Computed values

DFT-LDA predicts that monoclinic Nb₁₂O₂₉ (-1.6% biaxial strain in the (100) plane) has a DOS within ~0.4 eV of EF of 0.171 states/eV per atom.

GGA-PBEsol predicts that tetragonal Fe₂TeSe₆ (#136) has a DOS within ~0.4 eV of EF of 0.801 states/eV per atom, a spin polarisation in the vicinity of the Fermi level of -13.42 % and a highest spin magnetic moment among all atomic sites of 1.575 μB.

GGA-PBEsol predicts that orthorhombic SnAuBa (#62) has a DOS within ~0.4 eV of EF of 0.577 states/eV per atom, a G_Hill of 22.19 GPa, a Hill-averaged Young's modulus of 58.17 GPa, an energy per atom referenced to the P6̄m2 structure of -14.74 meV atom⁻¹, a Hill-averaged Poisson ratio of 0.310 and a longitudinal sound velocity vl (polycrystalline) of 2.976 km/s.

WC predicts that monoclinic Ti₃HfSe₈ (#12) has a DOS within ~0.4 eV of EF of 0.288 states/eV per atom.

r²SCAN predicts that monoclinic Co₂Mn₁₃ (#12) (at 2.5 GPa) (remark: doubtful: the cell isn't fully relaxed) has a DOS within ~0.4 eV of EF of 0.937 states/eV per atom, a spin polarisation in the vicinity of the Fermi level of -37.17 % and a highest spin magnetic moment among all atomic sites of 3.603 μB.

r²SCAN predicts that trigonal WV₂N₃ (#143) has a DOS within ~0.4 eV of EF of 0.593 states/eV per atom.

WC gives NbNi3 (R-3m) a DOS within ~0.4 eV of EF of 0.824 states/eV per atom.

MS1 gives CoFe3N4 (Pc) a DOS within ~0.4 eV of EF of 0.398 states/eV per atom.